[HSE06+D3(BJ)] orthorhombic silicon diphosphide [No. 62], nanosheet, 1 layer: E_vac − E_VBM = 6.15 eV
[r²SCAN+D4] gray arsenic, nanosheet, 1 layer: E_vac − E_VBM = 5.68 eV
[TASK] orthorhombic Al3PAsSb(110) surface [No. 20], 11.0 Å film: E_vac − E_VBM = 4.24 eV
[HISS] rhombohedral KUF6(11-20) surface [No. 148], 3.8 Å film: E_vac − E_VBM = 9.88 eV
[rev-vdW-DF2] ZrSSe, nanosheet (remark: doubtful): E_vac − E_VBM = 5.90 eV
[r²SCAN+rVV10] InAl4N2P3 [R3m], (11-20) surface, 7.3 Å film: E_vac − E_VBM = 5.55 eV
[PBEsol] nickel disulphide, point defect Pt_Ni in a sheet, 1 in 8: E_vac − E_VBM = 5.36 eV
[LDA] orthorhombic RbAuSe(100) surface [No. 63], 10.1 Å film: E_vac − E_VBM = 4.07 eV
[r²SCAN+D3(BJ)] trigonal BaTiV2O8(10-10) surface [No. 164], 14.3 Å film: E_vac − E_VBM = 8.02 eV
[rev-vdW-DF2] Sn3GeS4Se4, neutral point defect S_Se (site 3 of 4) in a sheet, 36-atom cell: E_vac − E_VBM = 6.20 eV
[r2SCAN] hexagonal KCuTe(11-20) surface [No. 187], 19.7 Å film: E_vac − E_VBM = 3.62 eV
[r2SCAN] Ge4SSe3, nanosheet: E_vac − E_VBM = 4.38 eV
[PBEsol] rhombohedral TiSiC2(11-20) surface [No. 160], 7.9 Å film (remark: doubtful: the cells may differ in a second way, such as a distortion that only some of them made, so their differences needn't come from the stated change): E_vac − E_VBM = 4.19 eV
[r²SCAN+D3(BJ)] triclinic GaS2 [No. 2], nanosheet, 3 layers: E_vac − E_VBM = 5.33 eV
[HSE06] monoclinic K2Li2ThS4(010) surface [No. 12], 8.2 Å film: E_vac − E_VBM = 4.97 eV
[HSE06] Rb4Au2O [C2/m], (010) surface, 10.8 Å film: E_vac − E_VBM = 3.29 eV